{"formula": "clean (110) facet of Mo", "case": "trimethoxy(phenyl)silane adsorbed, 1.12 nm² periodic slab model", "xc": "rev-vdW-DF2//r²SCAN+rVV10", "remark": "this method missed its lab check on desorption; crowded by its periodic images", "molecular adsorption energy (negative if bound) [eV]": -3.99}
{"formula": "clean (0001) facet of Ru", "case": "tetrakis(dimethylamido)hafnium adsorbed on a full inhibitor layer of thiophene (bound by thiophene → C4H4S*; 2.5 per nm²), less one molecule per cell,, 1.57 nm² periodic slab model", "xc": "r²SCAN+rVV10", "remark": "not checked against measurements", "molecular adsorption energy (negative if bound) [eV]": -1.67}
{"formula": "bare W(110)", "case": "HfI4 adsorbed on a full inhibitor layer of pyridine (bound by pyridine → C5H4N* + ½ H2; 4.7 per nm²), 1.48 nm² cell", "xc": "optB88-vdW//r²SCAN+rVV10", "remark": "not checked against measurements", "molecular adsorption energy (negative if bound) [eV]": -0.62}
{"formula": "a-Al₂O₃ slab with 7.2 surface OH per nm²", "case": "Mo(CO)6 adsorbed on a full inhibitor layer of iodoethane (bound by EtI + H* → C2H5* + HI; 4.5 per nm²), less one molecule per cell,, 1.11 nm² periodic slab model", "xc": "optB88-vdW//r²SCAN+rVV10", "remark": "not checked against measurements; one patch of a glass that a learned potential made; the slab has a lower form", "molecular adsorption energy (negative if bound) [eV]": -0.75}
{"formula": "clean TiN(100)", "case": "bis(ethylcyclopentadienyl)ruthenium adsorbed on a full inhibitor layer of 3-hexyne (bound by hexyne → C6H9* + ½ H2; 2.8 per nm²), less one molecule per cell,, 1.78 nm² periodic slab model", "xc": "r²SCAN+rVV10", "remark": "not checked against measurements; its electronic state is in doubt", "molecular adsorption energy (negative if bound) [eV]": -1.06}
{"formula": "amorphous Si₃N₄ with 4.3 NH₂ and 4.3 NH per 100 Å² of surface", "case": "bis(cyclopentadienyl)dimethylhafnium adsorbed on a full inhibitor layer of acetic acid (bound by AcOH + NH2* → C2H3O2* + NH3; 4.3 per nm²), less one molecule per cell,, 1.16 nm² periodic slab model", "xc": "optB88-vdW//r²SCAN+rVV10", "remark": "not checked against measurements; one patch of a glass that a learned potential made; the slab has a lower form", "molecular adsorption energy (negative if bound) [eV]": -1.13}
{"formula": "a-TiO₂ slab with 4.1 surface OH per nm²", "case": "MoO2Cl2 adsorbed on a full inhibitor layer of bis(dimethylamino)dimethylsilane (bound by SiMe2(NMe2)2 + H* → SiC4H12N* + C2H7N; 2.0 per nm²), 1.46 nm² periodic slab model", "xc": "r²SCAN+rVV10", "remark": "not checked against measurements; one patch of a glass that a learned potential made", "molecular adsorption energy (negative if bound) [eV]": -1.20}
{"formula": "a-HfO₂ slab with 6.7 surface OH per nm²", "case": "(cyclopentadienyl)tris(dimethylamido)hafnium adsorbed on a full inhibitor layer of hexafluoroacetylacetone (enol) (bound by Hhfac + OH* → C5HO2F6* + H2O; 2.5 per nm²), 1.19 nm² periodic slab model", "xc": "rev-vdW-DF2//r²SCAN+rVV10", "remark": "not checked against measurements; one patch of a glass that a learned potential made", "molecular adsorption energy (negative if bound) [eV]": -0.61}
{"formula": "a-SiO₂ slab with 4.1 surface OH per nm²", "case": "MoO2Cl2 adsorbed on a full inhibitor layer of butanoic acid (bound by nPrCOOH + OH* → C4H7O2* + H2O; 3.4 per nm²), 1.45 nm² periodic slab model", "xc": "r²SCAN+rVV10", "remark": "not checked against measurements; one patch of a glass that a learned potential made; the slab has a lower form", "molecular adsorption energy (negative if bound) [eV]": -0.79}
{"formula": "hydroxylated monoclinic ZrO₂(1̄11) with 4.5 bridging OH nm⁻²", "case": "MoCl5 adsorbed on a full inhibitor layer of bis(dimethylamino)dimethylsilane (bound by SiMe2(NMe2)2 + H* → SiC4H12N* + C2H7N; 2.3 per nm²), 1.33 nm² periodic slab model", "xc": "optB88-vdW//r²SCAN+rVV10", "remark": "not checked against measurements; the reference layer relaxed to a lower form", "molecular adsorption energy (negative if bound) [eV]": -0.57}
{"formula": "Cu₂O(100) with 5.6 bridging OH per 100 Å² (model for the native oxide on copper)", "case": "MoCl5 adsorbed on a full inhibitor layer of ethanol (bound by EtOH + OH* → C2H5O* + H2O; 5.6 per nm²), 1.43 nm² periodic slab model", "xc": "optB88-vdW//r²SCAN+rVV10", "remark": "not checked against measurements; the adsorbed precursor is ionized, so this holds only at about one per cell", "molecular adsorption energy (negative if bound) [eV]": -1.08}